First-principles data

tetragonal LaNi4In6 (#121) | r2SCAN | La 5d PDOS at E_F (states/eV/La atom) 0.40 | La 4f PDOS at E_F (states/eV/La atom) 0.026 | Ni 3d PDOS at E_F (states/eV/Ni atom) 0.45 | In 5s PDOS at E_F (states/eV/In atom) 0.016 | In 5p PDOS at E_F (states/eV/In atom) 0.18
tetragonal MoPd2Zn (#123) | r2SCAN | Mo 4d PDOS at E_F (states/eV/Mo atom) 0.69 | Pd 4d PDOS at E_F (states/eV/Pd atom) 0.28 | Zn 3d PDOS at E_F (states/eV/Zn atom) 0.007
rhombohedral SrCu2Si (#166) | r2SCAN | Sr 4d PDOS at E_F (states/eV/Sr atom) 0.50 | Cu 3d PDOS at E_F (states/eV/Cu atom) 0.066 | Si 3p PDOS at E_F (states/eV/Si atom) 0.24
monoclinic Pd8Si2P (#12) | r2SCAN | Pd 4d PDOS at E_F (states/eV/Pd atom) 0.21 | Si 3p PDOS at E_F (states/eV/Si atom) 0.32 | P 3p PDOS at E_F (states/eV/P atom) 0.31